## Ga2PBi [I-42d], neutral P-on-Bi antisite, 32-atom cell, from the pure elements
WC results
remark: doubtful: it includes the strain energy of another functional's geometry
formation energy E_f: -0.5 eV